Simulation summary

Task: estimate the DFT (r2SCAN) result for SrAg2GeSe2S2 (C2).
Answer: highest phonon frequency ω_max 398 cm^-1, highest zone-center longitudinal optical phonon frequency 398 cm^-1, mean vibrational frequency 145 cm^-1, Debye temperature θD from the average phonon frequency 278 K, width of the largest phonon bandgap 78 cm^-1 and ZPVE 26.9 meV per atom

Q: What does hybrid DFT (HSE06) give for hole-type charge carriers in HoPtBi (F-43m, #216)?
A: The maximum power factor divided by relaxation time at room temperature is 8.5 ×10¹⁰ W/(m K² s), the maximum power factor divided by relaxation time at 600 K is 22 ×10¹⁰ W/(m K² s) and the maximum power factor divided by relaxation time at 900 K is 39 ×10¹⁰ W/(m K² s).